Simulation summary

- scandium niobium silicide Sc2NbSi2 (space group P4/mbm): DFT (r2SCAN) density of states N(E) averaged over approximately E_F ± 0.2 eV 0.727 states/eV per atom
- Fe2Se3 (space group R-3c): DFT (r2SCAN) enthalpy of formation -0.14 eV/atom
- Cu5Zn2Al (space group I4/mmm), (100) surface, 9.3 Å film: DFT (PBEsol) γ_surf 1.63 J/m²
- titanium molybdenum carbide Ti5MoC6 (space group C2/m), (010) surface plane, 13.7 Å slab: DFT (r2SCAN) γ_surf 3.58 J/m²
- Ba2Mg3Pt2 (space group C2/m), (110) surface, 8.0 Å film: WC vacuum work function 2.45 eV
- ordered Al0.75In1.25O3 (space group Imm2): DFT (PBEsol) directional harmonic mean hole mass ⟨1/m_h*⟩⁻¹ 2.102 m₀, G_VRH 52.11 GPa, Young's modulus (Voigt–Reuss–Hill average) 141.4 GPa, max. Γ phonon freq. (computed cell) 829.8 1/cm, Voigt-Reuss-Hill Poisson ratio ν_VRH 0.356, polycrystalline longitudinal sound velocity 6.232 km/s
- Ta-Ru compound TaRu3, thin film exposing the (0001) face, thickness t ≈ 9 Å: DFT (PBEsol) lattice parameter a 5.491 Å, average nearest-neighbor distance 2.575 Å, separation of the outermost nuclei along the surface normal 6.455 Å
- Sc-Ir-Al compound Sc4IrAl3 (space group Pmmm), neutral scandium-site vacancy (next to 6 Al, 2 Ir and 6 Sc), 32-atom supercell, referenced to the pure elements: r2SCAN+SOC formation enthalpy 1.85 eV
- Mn3Ni2 (space group P4/mmm): DFT (PBEsol) (remark: doubtful; without LO-TO splitting) maximum zone-center phonon frequency (no LO-TO splitting) 270 1/cm
- zinc molybdenum oxide Zn3Mo2O9 (space group P2_1/m), substitutional rhenium on the zinc site (site 3 of 3), 1/6 substitution: DFT (LDA) calculated largest energy gap near the Fermi level 1.835 eV, calculated gap between the highest occupied and lowest unoccupied levels 0.120 eV
- ordered In0.5Al1.5BP3 (space group P1), substitutional germanium on the indium site, 1/4 substitution: PET-OMat-S+D3(BJ) (machine-learned potential) substitution energy E_sub -0.30 eV
- YAgOSe (11-20) (space group R-3m), 3.9 Å slab: HISS calculated E_g 2.66 eV